We ran transition-state theory on PBEsol with r²SCAN+rVV10's prefactor on a single Cu adatom at a close-packed step, with Al in every second site of its edge, of Cu(100) (remark: the same calculation in r2SCAN+rVV10 missed its lab check on barriers; the added element's arrangement is assumed) and found that its rate per path of descending the step by a hop (25 °C) is 1.0 s⁻¹, its rate per path of descending the step by a hop (100 °C) is 340 s⁻¹, its rate per path of descending the step by a hop (250 °C) is 260000 s⁻¹ and its rate per path of descending the step by a hop (400 °C) is 1e+07 s⁻¹.

We ran LAK on r²SCAN geometries on an O atom (bonded to 1 In, 1 Ga and 2 Zn; 3.26 Å from the defect) at an O vacancy holding one H (charge -1; as H on metal; the missing O was bonded to 2 Ga and 2 Zn; nearest metals Zn at 2.0 Å, Ga at 2.0 Å, Zn at 2.0 Å, Ga at 2.4 Å and Zn at 3.3 Å) in amorphous form of InGaZnO4 (remark: such values missed their lab check; a learned potential made the glass; metals trap two of the electrons, and in HSE06 such forms are almost never as stable as charge +1) and found that its quadrupole coupling C_Q of ¹⁷O is -2.17 MHz.

When the reaction 3 Pt(MeCp)(CH3)3(g) + SiHCl3(g) → Pt3Si(s) + 3 cyclo[C(CH2)CHCHCHCH](g) + 2 C2H4(g) + 5 CH4(g) + 3 HCl(g) is calculated with CCSD(T) with measured sublimation enthalpies and rev-vdW-DF2's formation energy of the solid, the reaction enthalpy at 298 K is -1.84 eV.

We ran PBEsol (partly with r²SCAN force constants) + T-matrix and Boltzmann transport on the O interstitial (O_i) in 4H-SiC (4H polytype, -2 charge state, defect concentration 1×10²⁰ cm⁻³, free-carrier scattering neglected, RTA at 300 K) (remark: the same calculation in r2SCAN missed its lab check on dopants that give free carriers; the defect's scattering is probably a little low) and found that its phonon frequency (below which 50% of the heat is carried) is 3.7 THz and its phonon mean free path (below which 50% of the heat is carried) is 900 nm.

When the complex formed by a native O interstitial and the H interstitial (O_i–H_i) in baddeleyite-type HfO2 (defect charge of -1) is calculated with r2SCAN, the Bader charge of O (one atom 4.5 Å from the defect's centre) is -1.27 e.

We ran r²SCAN-D4//ωB97X-D3(BJ) on gaseous MoO2Br2 (name: dibromodioxomolybdenum) (remark: not checked against measurements) and found that its vertical ionization energy is 10.90 eV, its adiabatic ionization energy is 10.90 eV, its vertical electron affinity is 1.84 eV, its adiabatic electron affinity is 2.50 eV and its anion vertical detachment energy is 2.82 eV.

When the gas-phase reaction between ScCl3 and CH3 yielding ScCl2 and CH3Cl by abstraction is calculated with PBE0-D3(BJ)//ωB97X-D3(BJ) (remark: the same calculation in ωB97M-V missed its lab check on transition metals' reaction enthalpies), the reaction enthalpy at 298 K is 147.3 kJ/mol.

We ran PBEsol on HSE06 geometries on the complex formed by an Al atom occupying a Si lattice site and an Al atom occupying a Si lattice site (AlSi–AlSi) in low quartz (SiO2) (charge -1, spin 1/2, about C1 symmetry, nucleus: Si with 4 O at 1.58 to 1.63 Å, 3.59 Å from the atom with the most spin) and found that its net spin on the atom (in its Voronoi cell) is 0.001 electrons.

We ran LDA on ZrO2 in its polar orthorhombic Pca2₁ form with Ce replacing 12.5% of the cations, the dopants placed on neighbouring sites (zero stress, Zr28Ce4O64 supercell, single domain, axis 1 ∥ long axis, axis 3 ∥ P (fluorite reference)) (remark: not checked against measurements) and found that its piezoelectric constant e33 is -1.89 C/m², its piezoelectric constant e31 is -0.73 C/m², its piezoelectric constant e32 is -1.58 C/m², its piezoelectric constant e15 is -0.05 C/m² and its piezoelectric constant e24 is 0.79 C/m².

We ran PBE0-D3(BJ)//ωB97X-D3(BJ) on the gas-phase dissociative ionization e⁻ + AlMe(OEt) → AlMe + OEt⁺ (rearranged) + 2 e⁻ (remark: not checked against measurements) and found that its thermochemical threshold energy at 0 K is 9.69 eV.

We ran r²SCAN+rVV10 on Ga-Ta co-doped Pbcn Hf0.5Zr0.5O2 (3.12 cat.% Ga, 3.12 cat.% Ta) (fully relaxed, single Hf15Zr15GaTaO64 SQS) (remark: not checked against measurements) and found that its shortest edge of the pseudocubic cell is 4.939 Å, its middle edge of the pseudocubic cell is 5.184 Å and its longest edge of the pseudocubic cell is 5.668 Å.

We ran HSE06 on a Ca atom occupying a Ta lattice site (CaTa) in B-Ta2O5 (each chemical potential set to the energy per atom of the pure element) (remark: a hybrid suits this metal reservoir poorly; not checked against measurements) and found that its formation energy with Fermi level in mid gap is 4.71 eV, its most stable charge with Fermi level in mid gap is -3 e, its formation energy with Fermi level at valence band top (charge -1) is 8.99 eV, its formation energy with Fermi level at valence band top (charge -2) is 10.31 eV and its formation energy with Fermi level at valence band top (charge -3) is 11.85 eV.

When randomly distributed O interstitials in Ir [Fm-3m] (2.9 defects per 100 lattice sites) is calculated with PBEsol, the shortest distance from O to the nearest O is 2.70 Å, the shortest distance from O to the nearest Ir is 1.90 Å and the shortest distance from Ir to the nearest Ir is 2.45 Å.

We ran HSE06 on F on O's site in amorphous In-Ga-Zn oxide (In:Ga:Zn = 1:3:6) (at an O site originally bonded to Ga at 1.83 Å, Zn at 2.04 Å, In at 2.13 Å) (remark: a learned potential made the glass; not checked against measurements; one site in one model) and found that its transition level below conduction band (+1/-1) is -0.44 eV.

We ran RPBE on Mo self-diffusion along the Σ13 (510)[001] symmetric tilt grain boundary in bcc Mo (remark: the same calculation in r2SCAN missed its lab check; may depend on the cell's width) and found that its activation energy including any defect formation (along [1-50]) is 3.46 eV and its activation energy in the easiest direction minus the bulk's is -2.15 eV.

When an In atom (bonded to 7 O; to 6 O without the defect; 2.40 Å from the defect) at interstitial H (charge -1; as a hydroxyl; nearest metals Ga at 2.4 Å, In at 2.4 Å, Zn at 2.6 Å, In at 2.8 Å and In at 3.1 Å) in amorphous multicomponent oxide with In, Ga and Zn cations in a mole ratio of 10:1:1 is calculated with HSE06 on r²SCAN geometries (remark: such values missed their lab check, which had only other elements; a learned potential made the glass; metals trap two of the electrons, and in HSE06 such forms are almost never as stable as charge +1; includes a lasting rearrangement of the glass), the quadrupole coupling C_Q of ¹¹⁵In is 97 MHz.